Computed values

DFT (r2SCAN) gives the (100) surface of VMn (space group Pm-3m) (ending in V over Mn) a work function of 3.38 eV.

DFT (r2SCAN) gives the (100) face of G-phase Hf6Co16Si7 (outermost layer 4 Co, subsurface Hf) a work function of 4.06 eV.

DFT (r2SCAN) predicts that the (112) face of Ca10 F1 Si6 (space group I-42m) (outermost layer Ca2F, subsurface Ca and 2 Ca) has a work function of 2.04 eV.

DFT (r2SCAN) predicts that the (001) face of IrCuAl2 intermetallic (space group Cmme) (outermost layer Al, subsurface Ir) has a work function of 4.91 eV.